Computed values

CoBeP (space group Pnma)
functional: r²SCAN
density: 5.04 g/cm³
cohesive energy: 4.38 eV per atom
DOS at the Fermi level: 0.415 per eV per atom

RbAg6Cl12 (space group R-3)
functional: r2SCAN+rVV10
elongation of the equilibrium crystal shape: 1
Wulff shape flatness: 1.17
percentage area of the main crystallographic form in the equilibrium habit: 21 %
weighted surface energy γ̄ (Wulff shape): 0.31 J m⁻²
E_form (5 nm NP): -0.726 eV per atom
sphericity (Wulff construction): 0.96

AlGeSe (space group P-3m1)
functional: r2SCAN+rVV10
density: 4.09 g/cm³
ΔE vs. competing phases: 12 meV per atom
cohesive energy: 4.08 eV per atom

Bi10As14O35 (space group P1)
functional: r²SCAN
formation energy: -1.29 eV per atom

HfTa2N (space group P4/nmm)
functional: r²SCAN
density: 15.27 g/cm³
ΔE vs. competing phases: 57 meV per atom
cohesive energy: 7.67 eV per atom
DOS at the Fermi level: 0.57 per eV per atom

NaZr4C2O4 (space group P2/m)
functional: r²SCAN
bulk modulus B: 96 GPa

TiSi2-type TiGe2 (111) surface
functional: r²SCAN
WF: 4.42 eV

K2Mg4TiF14 (space group C2/m)
functional: r²SCAN
shear modulus G: 30 GPa
Young's modulus: 76 GPa